Simulation summary

At the PET-OMat-S (machine-learned potential) level, SnPb5S3Te3 (No. 8) (remark: without LO-TO splitting) shows a highest phonon wavenumber at q = 0 (without LO–TO splitting) of 193 cm^-1.
According to rigid-ion Morse (force field), MgCoO2 (Pmmm) has a Hill shear modulus of 97.56 GPa, a VRH Young's modulus of 244.1 GPa, a Poisson's ratio (Voigt–Reuss–Hill average) of 0.251, a polycrystalline longitudinal sound velocity of 7.650 km s⁻¹, an aggregate shear-wave velocity VS of 4.410 km s⁻¹ and a θD from elastic constants of 687.5 K.
According to HSE06+D3, C4H4O2 (P21) (at 1 GPa) has a CBM effective mass of 1.64 m_e.
According to PET-MAD-S 1.6 (machine-learned potential), Ga5AlN2P4 (No. 156) has a single-crystal elastic constant C44 of 54.09 GPa, a Poisson's ratio (Voigt–Reuss–Hill average) of 0.256, a Vickers hardness HV from an empirical formula of 8.911 GPa, a polycrystalline longitudinal sound velocity of 6.494 km s⁻¹, an aggregate shear-wave velocity VS of 3.722 km s⁻¹ and a θD from elastic constants of 477.5 K.
At the GGA-PBEsol level, MoRh (No. 123) ((001) in-plane biaxial strain of -1.6%) shows a DOS within ~0.2 eV of EF of 0.536 states/eV per atom, a Fermi velocity averaged over the Fermi surface of 7.273 10⁵ m/s, a strain energy per atom of 11.71 meV/atom and an average of the two in-plane principal stresses (tension taken as positive) of -8.488 GPa.
At the MACE-MPA-0 (machine-learned potential) level, La2InTe (No. 74) shows a ΔHf of -0.97 eV per atom.
At the SevenNet-l3i5 (machine-learned potential) level, MoRhCu4 (No. 216) shows a polycrystalline longitudinal sound velocity of 5.399 km s⁻¹, an aggregate shear-wave velocity VS of 2.689 km s⁻¹ and a θD from elastic constants of 387.1 K.
According to HSE06+D3, CI3F3Si (No. 12) has a mean first-shell distance ⟨R⟩ for the I site of 2.411 Å.